First-principles data

bare Cu(111) versus hydroxylated monoclinic ZrO2(-111), with 4.5 bridging OH per nm², initial uptake of tetrakis(tert-butoxo)hafnium with no inhibitor, precursor at 10 Pa / transition-state theory on optB88-vdW//r²SCAN+rVV10 (no better than guessing on published processes) (remark: r2SCAN+rVV10 missed its lab check on sticking probabilities; first steps on ideal surfaces, not a film's selectivity; this approach missed its lab check on selectivity) / log10(R_Cu(111)/R_ZrO₂) for uptake at 150 °C -0.5